DFT results

1. orthorhombic silicon diselenide, (001) biaxial strain, ε∥ = +1.5%, ε⊥ = 0: r²SCAN+rVV10 electron band mass 0.71 mₑ
2. W2NbTaC2N2 [Pmm2, #25], (001) in-plane biaxial strain of +1.5%: r²SCAN V/N 11 Å^3/atom
3. PtWSe4 [P2/m, #10], at p = 1 GPa: rVV10 N(E) within ~0.2 eV of EF 0.557 states/eV per atom
4. Ni2RuGe [Fm-3m, #225], same cell size and shape as RuNi2Sn: PW91 N(E) within ~0.2 eV of EF 1.366 states/eV per atom, average vF 1.964 10⁵ m/s, spin polarization near the Fermi level -32.07 %, maximum spin magnetic moment on a single atom 0.624 μ_B